Compound & Space group & Case & Method & Remark & Result \\
\hline
4H-silicon carbide & P6$_{3}$mc, No. 186 & P replacing Si paired with H at an interstitial site, 4H polytype, charge +1, spin 1/2, on the hexagonal site of Si, about C3v symmetry, nucleus: C with 4 Si at 1.87 to 1.90 Å, 3.55 Å from the atom with the most spin, mean of 3 alike & r2SCAN on HSE06 geometries & this charge is never the stable one; in a test radical the isotropic part was over 25% off the all-electron value & isotropic ¹³C hyperfine coupling a 4.41 MHz; axial ¹³C hyperfine coupling b (A∥ = a + 2b) 0.23 MHz \\
diamond (carbon) & - & F at a substitutional site, charge +2, spin 1/2, about C3v symmetry, nucleus: C with 4 C at 1.53 to 1.57 Å, 2.31 Å from the atom with the most spin, mean of 3 alike & r2SCAN on HSE06 geometries & in a test radical the isotropic part was over 25% off the all-electron value & isotropic ¹³C hyperfine coupling a 17.2 MHz; axial ¹³C hyperfine coupling b (A∥ = a + 2b) 1.54 MHz \\
silicon-I & - & Al at a substitutional site paired with C at an interstitial site, charge 0, spin 1/2, about C2v symmetry, nucleus: C with 2 Si at 1.82 Å and 1 Al at 1.88 Å, part of the defect and with the most spin & HSE06 hybrid DFT & - & isotropic ¹³C hyperfine coupling a 56.5 MHz; axial ¹³C hyperfine coupling b (A∥ = a + 2b) 50.5 MHz; net spin on the atom (in its Voronoi cell) 0.593 electrons; net s spin on the atom (in its PAW sphere) 0.018 electrons; net p spin on the atom (in its PAW sphere) 0.291 electrons \\
sinoite (disilicon dinitride oxide) & - & C replacing N paired with an O vacancy, charge 0, spin 1/2, about C1 symmetry, nucleus: C with 3 Si at 1.81 to 1.84 Å, part of the defect and with the most spin & DD-PBE0 on HSE06 geometries & - & isotropic ¹³C hyperfine coupling a 59.6 MHz; axial ¹³C hyperfine coupling b (A∥ = a + 2b) 66.1 MHz; net spin on the atom (in its Voronoi cell) 0.793 electrons \\